| Compound | Symmetry | Case | Method | Result | expt. |
|---|---|---|---|---|---|
| GaHfO5Sc | Pnma | - | DFT-r2SCAN | mass density 6.87 g/cm^3; E_compound − E_competing phases 57 meV per atom; cohesion energy 6.66 eV atom⁻¹ | - |
| SiO2 | I-43m | (110) surface | DFT-r2SCAN | E_surf 1.52 J/m2 | SiO2 (amorphous): mean surface energy = 0.259 J/m² (296 K, heat of solution) |
| BiTa2V | P2_1/m | - | r2SCAN+rVV10 | net magnetic moment μ 0.01 μB/atom | - |
| Zn3O2Se | Pca21 | - | r2SCAN+rVV10 | mass density 5.87 g/cm^3; E_compound − E_competing phases 96 meV per atom; cohesion energy 3.53 eV atom⁻¹ | - |
| Ti2VAl | Fm-3m | no spin | DFT-r2SCAN | mass density 4.62 g/cm^3; cohesion energy 4.58 eV atom⁻¹; density of states at the Fermi level 1.545 per eV per atom | - |
| barium manganite | P-6m2 | (10-11) surface plane | DFT-r2SCAN | E_surf 0.98 J/m2 | - |
| Ti2Pt3Ag | C2/m | - | DFT-r2SCAN | V/N 15.9 Å³ per atom | - |
| VSbP | C2/m | - | r2SCAN+rVV10 | V/N 17.7 Å³ per atom | - |